We ran r2SCAN meta-GGA on Hf$_{2}$RhSi$_{2}$ in P4/mbm and found that its Hf 5d orbital occupancy per atom is 3.2, its centroid of the occupied Hf 5d PDOS (E$_{F}$ = 0) is -2.79 eV, its Rh 4d orbital occupancy per atom is 8.3, its centroid of the occupied Rh 4d PDOS (E$_{F}$ = 0) is -3.28 eV, its Si 3p orbital occupancy per atom is 2.9 and its centroid of the occupied Si 3p PDOS (E$_{F}$ = 0) is -4.08 eV.

When SnV(PO4)2 in P21/m is calculated with r2SCAN+U, the Sn 5s orbital occupancy per atom is 0.7, the normalized first moment of the occupied Sn 5s projected density of states about the VBM is -10.84 eV, the Sn 5p orbital occupancy per atom is 0.9, the normalized first moment of the occupied Sn 5p projected density of states about the VBM is -8.38 eV, the V 3d orbital occupancy per atom is 3.4 and the normalized first moment of the occupied V 3d projected density of states about the VBM is -0.83 eV.

When C$_{9}$H$_{13}$N$_{3}$O$_{3}$ in P$\bar{1}$ is calculated with r2SCAN+rVV10, the N 2p orbital occupancy per atom is 3.2 and the normalized first moment of the occupied N 2p projected density of states about the VBM is -4.56 eV.

We ran r2SCAN+U on iron(II) orthosilicate in R$\bar{3}$ and found that its Fe 3d orbital occupancy per atom is 6.2, its normalized first moment of the occupied Fe 3d projected density of states about the VBM is -3.61 eV, its Si 3p orbital occupancy per atom is 0.9, its normalized first moment of the occupied Si 3p projected density of states about the VBM is -6.18 eV, its O 2p orbital occupancy per atom is 5.2 and its normalized first moment of the occupied O 2p projected density of states about the VBM is -4.63 eV.

We ran r2SCAN+U on Li$_{3}$V$_{5}$O$_{8}$ in C2/m and found that its V 3d orbital occupancy per atom is 3.3, its normalized first moment of the occupied V 3d projected density of states about the VBM is -2.56 eV, its O 2p orbital occupancy per atom is 5.1 and its normalized first moment of the occupied O 2p projected density of states about the VBM is -5.32 eV.

When tetragonal spinel CuRh$_{2}$O$_{4}$ is calculated with r2SCAN meta-GGA, the Cu 3d orbital occupancy per atom is 9.4, the centroid of the occupied Cu 3d PDOS (E$_{F}$ = 0) is -1.86 eV, the Rh 4d orbital occupancy per atom is 7.3, the centroid of the occupied Rh 4d PDOS (E$_{F}$ = 0) is -2.65 eV, the O 2p orbital occupancy per atom is 4.9 and the centroid of the occupied O 2p PDOS (E$_{F}$ = 0) is -5.00 eV.

When Li2UNpN4 in I-4m2 is calculated with r2SCAN meta-GGA, the Np 5f orbital occupancy per atom is 3.7, the normalized first moment of the occupied Np 5f projected density of states about the VBM is -1.21 eV, the N 2p orbital occupancy per atom is 3.8 and the normalized first moment of the occupied N 2p projected density of states about the VBM is -3.04 eV.

We ran r2SCAN+U on Cs$_{2}$Cu$_{3}$HfF$_{12}$ in R$\bar{3}$m and found that its F 2p orbital occupancy per atom is 5.7 and its normalized first moment of the occupied F 2p projected density of states about the VBM is -2.80 eV.

We ran r2SCAN meta-GGA on V$_{2}$AuAl in I4/mmm and found that its V 3d orbital occupancy per atom is 4.0, its centroid of the occupied V 3d PDOS (E$_{F}$ = 0) is -1.46 eV, its Au 5d orbital occupancy per atom is 9.5, its centroid of the occupied Au 5d PDOS (E$_{F}$ = 0) is -5.73 eV, its Al 3p orbital occupancy per atom is 2.6 and its centroid of the occupied Al 3p PDOS (E$_{F}$ = 0) is -3.45 eV.

We ran r2SCAN meta-GGA on ZrFeZn in Imma and found that its Zr 4d orbital occupancy per atom is 3.3, its centroid of the occupied Zr 4d PDOS (E$_{F}$ = 0) is -1.79 eV, its Fe 3d orbital occupancy per atom is 6.8, its centroid of the occupied Fe 3d PDOS (E$_{F}$ = 0) is -2.42 eV, its Zn 3d orbital occupancy per atom is 9.9 and its centroid of the occupied Zn 3d PDOS (E$_{F}$ = 0) is -7.21 eV.

When Y$_{6}$RuTe$_{5}$ in C2/m is calculated with r2SCAN+rVV10, the Y 4d orbital occupancy per atom is 2.0, the centroid of the occupied Y 4d PDOS (E$_{F}$ = 0) is -2.89 eV, the Ru 4d orbital occupancy per atom is 7.4, the centroid of the occupied Ru 4d PDOS (E$_{F}$ = 0) is -2.24 eV, the Te 5s orbital occupancy per atom is 1.7 and the centroid of the occupied Te 5s PDOS (E$_{F}$ = 0) is -12.37 eV.

When TiCo$_{3}$B$_{2}$ in P6/mmm is calculated with r2SCAN meta-GGA, the Ti 3d orbital occupancy per atom is 2.8, the centroid of the occupied Ti 3d PDOS (E$_{F}$ = 0) is -2.19 eV, the Co 3d orbital occupancy per atom is 7.9, the centroid of the occupied Co 3d PDOS (E$_{F}$ = 0) is -2.45 eV, the B 2p orbital occupancy per atom is 2.7 and the centroid of the occupied B 2p PDOS (E$_{F}$ = 0) is -4.58 eV.

When Cr$_{3}$Ni$_{6}$Rh$_{2}$ in P$\bar{1}$ is calculated with r2SCAN meta-GGA, the Cr 3d orbital occupancy per atom is 5.0, the centroid of the occupied Cr 3d PDOS (E$_{F}$ = 0) is -2.26 eV, the Ni 3d orbital occupancy per atom is 8.8, the centroid of the occupied Ni 3d PDOS (E$_{F}$ = 0) is -2.02 eV, the Rh 4d orbital occupancy per atom is 8.3 and the centroid of the occupied Rh 4d PDOS (E$_{F}$ = 0) is -3.30 eV.

We ran r2SCAN meta-GGA on Sr$_{5}$Nb$_{4}$O$_{15}$ in P$\bar{3}$c1 and found that its Nb 4d orbital occupancy per atom is 2.6, its normalized first moment of the occupied Nb 4d projected density of states about the VBM is -3.25 eV, its O 2p orbital occupancy per atom is 5.0 and its normalized first moment of the occupied O 2p projected density of states about the VBM is -1.81 eV.

We ran r2SCAN meta-GGA on Sr5(AsO4)3(O2) in P63/m and found that its As 4s orbital occupancy per atom is 0.5, its centroid of the occupied As 4s PDOS (E$_{F}$ = 0) is -9.05 eV, its As 4p orbital occupancy per atom is 1.2, its centroid of the occupied As 4p PDOS (E$_{F}$ = 0) is -5.62 eV, its O 2p orbital occupancy per atom is 5.0 and its centroid of the occupied O 2p PDOS (E$_{F}$ = 0) is -3.48 eV.

We ran r2SCAN meta-GGA on Y2Pt3GeSi4 in P-4m2 and found that its Y 4d orbital occupancy per atom is 2.2, its centroid of the occupied Y 4d PDOS (E$_{F}$ = 0) is -3.05 eV, its Pt 5d orbital occupancy per atom is 8.9, its centroid of the occupied Pt 5d PDOS (E$_{F}$ = 0) is -4.77 eV, its Ge 4s orbital occupancy per atom is 1.4 and its centroid of the occupied Ge 4s PDOS (E$_{F}$ = 0) is -8.93 eV.

We ran r2SCAN meta-GGA on MgTiNiIr in F$\bar{4}$3m and found that its Ti 3d orbital occupancy per atom is 2.9, its centroid of the occupied Ti 3d PDOS (E$_{F}$ = 0) is -2.70 eV, its Ni 3d orbital occupancy per atom is 8.9, its centroid of the occupied Ni 3d PDOS (E$_{F}$ = 0) is -2.29 eV, its Ir 5d orbital occupancy per atom is 8.3 and its centroid of the occupied Ir 5d PDOS (E$_{F}$ = 0) is -3.35 eV.

When La$_{2}$Pd$_{4}$SnSi$_{3}$ in P$\bar{4}$m2 is calculated with r2SCAN meta-GGA, the Sn 5s orbital occupancy per atom is 1.3, the centroid of the occupied Sn 5s PDOS (E$_{F}$ = 0) is -7.86 eV, the Sn 5p orbital occupancy per atom is 2.6, the centroid of the occupied Sn 5p PDOS (E$_{F}$ = 0) is -3.38 eV, the Si 3p orbital occupancy per atom is 2.8 and the centroid of the occupied Si 3p PDOS (E$_{F}$ = 0) is -3.15 eV.

We ran r2SCAN meta-GGA on Bi$_{2}$SF$_{4}$ in P4$_{2}$/mnm and found that its Bi 6s orbital occupancy per atom is 1.9, its normalized first moment of the occupied Bi 6s projected density of states about the VBM is -8.93 eV, its Bi 6p orbital occupancy per atom is 1.2, its normalized first moment of the occupied Bi 6p projected density of states about the VBM is -4.33 eV, its S 3p orbital occupancy per atom is 4.7 and its normalized first moment of the occupied S 3p projected density of states about the VBM is -1.50 eV.

When Ti$_{12}$SnBi$_{3}$ in Pmmm is calculated with r2SCAN meta-GGA, the Ti 3d orbital occupancy per atom is 3.0, the centroid of the occupied Ti 3d PDOS (E$_{F}$ = 0) is -1.27 eV, the Sn 5s orbital occupancy per atom is 1.3, the centroid of the occupied Sn 5s PDOS (E$_{F}$ = 0) is -8.39 eV, the Sn 5p orbital occupancy per atom is 3.4 and the centroid of the occupied Sn 5p PDOS (E$_{F}$ = 0) is -3.05 eV.

When Zn$_{3}$Al$_{4}$ in P6/mmm is calculated with r2SCAN meta-GGA, the Zn 3d orbital occupancy per atom is 9.9, the centroid of the occupied Zn 3d PDOS (E$_{F}$ = 0) is -8.34 eV, the Al 3p orbital occupancy per atom is 2.4 and the centroid of the occupied Al 3p PDOS (E$_{F}$ = 0) is -4.54 eV.

When K$_{3}$La$_{2}$ScS$_{6}$ in C2/m is calculated with r2SCAN+rVV10, the S 3p orbital occupancy per atom is 4.9 and the normalized first moment of the occupied S 3p projected density of states about the VBM is -1.19 eV.

We ran r2SCAN meta-GGA on Sr$_{2}$PdP$_{2}$ in C2/m and found that its Pd 4d orbital occupancy per atom is 9.4, its centroid of the occupied Pd 4d PDOS (E$_{F}$ = 0) is -3.26 eV, its P 3p orbital occupancy per atom is 4.3 and its centroid of the occupied P 3p PDOS (E$_{F}$ = 0) is -2.41 eV.

When Cs2AgIrF6 in Fm-3m is calculated with r2SCAN meta-GGA, the F 2p orbital occupancy per atom is 5.7 and the normalized first moment of the occupied F 2p projected density of states about the VBM is -4.81 eV.